1. Ar at the Σ5 (001) twist GB in bcc Mo, solute swapped for a Mo atom 0.4 Å from the plane of the boundary, one per 0.99 nm² of boundary area: r²SCAN (remark: this method missed its lab check) segregation energy from a substitutional site in bulk Mo (negative if bound) -1.89 eV